First-principles data

DFT-LDA predicts that a (110) slab of ordered Sr0.8Ca0.2Te (I4/mmm) (film 13.1 angstroms in thickness) has an electron affinity χ of 2.5 eV.
r2SCAN meta-GGA predicts that a (100) slab of Li2MgO4Ti (I-4m2) (film 6.0 angstroms in thickness) has an electron affinity χ of 3.5 eV.
PBEsol+D3 gives the (11-20) surface of MgCu2Se2 (R-3m) (3.9 Å film) an electron affinity χ of 3.4 eV.
HSE12s gives a (001) slab of orthorhombic inverse perovskite OSiSr3 (film 7.0 angstroms in thickness) an electron affinity χ of 1.6 eV.
rev-vdW-DF2 predicts that a freestanding sheet of SnTe4Zr (Cmc21) (2 monolayers) has an electron affinity χ of 4.4 eV.
r2SCAN meta-GGA predicts that a (11-20) slab of MgSSeZn (R3m) (film 6.0 angstroms in thickness) has an electron affinity χ of 3.1 eV.
DFT (PBEsol) predicts that a (111) slab of F6PdRb2 (Fm-3m) (film 14.8 angstroms in thickness) has an electron affinity χ of 4.6 eV.
DFT (PBEsol) predicts that a (010) slab of Na2S3U (C2/m) (film 11.9 angstroms in thickness) has an electron affinity χ of 3.5 eV.